According to HSE06 ΔSCF on r²SCAN+rVV10 geometries, a C atom (in C12H33N4Ti; bonded to 3 H and N; one of 4 alike) of reacted Ti(NEtMe)4 (turned into C12H33N4Ti (with H from the slab, on O)) on α-cristobalite SiO2(101) surface with 4.9 single silanol groups per nm² (surface coverage 0.61 nm⁻²) (remark: its lab check passed, but had no case like this; other products may be lower) has a C 1s core-electron binding energy (CEBE) from the adsorbate-free substrate's vacuum level on a scale anchored to one measured line of 290.77 eV.